Calculated properties

Q: What does rev-vdW-DF2 give for adsorbed SiFN(CH3)2 on Ni/Si-terminated NiSi(111) (remark: the surface itself rearranges)?
A: The shortest interfacial N–Si bond, adsorbate N to surface Si is 1.94 Å, the shortest silicon-silicon bond from adsorbate to surface is 2.37 Å, the shortest interfacial Si–Ni bond, adsorbate Si to surface Ni is 2.43 Å, the maximum C-N bond length within the adsorbate is 1.50 Å, the d(N–Si) in the adsorbate is 1.96 Å and the d(Si–F) in the adsorbate is 1.64 Å.

Task: estimate the rev-vdW-DF2 result for SiH3(NEt2) adsorbed on bare CoSi2(111), ending in a Si-Co-Si trilayer (0.91 intact molecules per nm²) (remark: at best metastable, as a reacted form is lower in r2SCAN+rVV10).
Answer: closest bonding distance of adsorbate N to surface Si 2.11 Å

Task: estimate the rev-vdW-DF2 result for (CH3)3CN adsorbed on tetragonal MoSi2(110) with mixed Mo/Si termination.
Answer: shortest interfacial N–Si bond, adsorbate N to surface Si 1.85 Å, shortest interfacial N–Mo bond, adsorbate N to surface Mo 2.48 Å, d_C–C of the adsorbed species 1.53 Å and d(C–N) in the adsorbate 1.50 Å

Task: estimate the rev-vdW-DF2 result for SiIOCH(CH2N(CH3)2)(CH3)* on NiSi2(111) (Si-terminated).
Answer: shortest interfacial N–Si bond, adsorbate N to surface Si 2.14 Å, shortest silicon-silicon bond from adsorbate to surface 2.39 Å, shortest interfacial Si–Ni bond, adsorbate Si to surface Ni 2.72 Å, d_max(C-C) within the adsorbate 1.54 Å, maximum C-N bond length within the adsorbate 1.51 Å and d(C–O) in the adsorbate 1.45 Å

Task: estimate the rev-vdW-DF2 result for SiClN(CH3)2 on Si-terminated C54-TiSi2(111).
Answer: shortest interfacial N–Si bond, adsorbate N to surface Si 2.06 Å, shortest interfacial Si–Ti bond, adsorbate Si to surface Ti 2.42 Å, shortest silicon-silicon bond from adsorbate to surface 2.50 Å, maximum C-N bond length within the adsorbate 1.49 Å, d(N–Si) in the adsorbate 1.86 Å and d(Si–Cl) in the adsorbate 2.10 Å

Task: estimate the rev-vdW-DF2 result for atomic N adsorbed on Si-terminated IrSi(011) (axes b < a < c).
Answer: shortest interfacial N–Si bond, adsorbate N to surface Si 1.75 Å and shortest interfacial N–Ir bond, adsorbate N to surface Ir 2.01 Å

Q: What does r²SCAN+rVV10 give for pyridine adsorbed on bare Si(100), with buckled dimers (p(2×2)) (coverage 0.85 per nm², intact)?
A: The closest bonding distance of adsorbate N to surface Si is 1.89 Å, the largest adsorption-induced change in C-N bond length is 0.018 Å and the largest change in C-C bond length on adsorption is -0.010 Å.

Q: What does r²SCAN+rVV10 give for NH2 adsorbed on amorphous Si3N4 with 4.3 NH2 and 4.3 NH per nm² (0.86 intact molecules per nm²) (remark: one small patch, and a learned potential made the glass; the surface is metastable, as it has a lower form; a bond of the surface opens)?
A: The closest bonding distance of adsorbate N to surface Si is 1.74 Å, the minimum H-bond length, surface N-H···N (H···acceptor distance) is 2.07 Å and the largest adsorption-induced change in N-H bond length is -0.011 Å.

Q: What does r²SCAN+rVV10 give for atomic N adsorbed on Si0.5Ge0.5(100)-(2×1), with one H on each dimer atom (coverage of 0.82 nm⁻²) (remark: one random arrangement of the alloy; at best metastable, as a reacted form is lower in r2SCAN+rVV10; a bond of the surface opens)?
A: The closest bonding distance of adsorbate N to surface Si is 1.67 Å.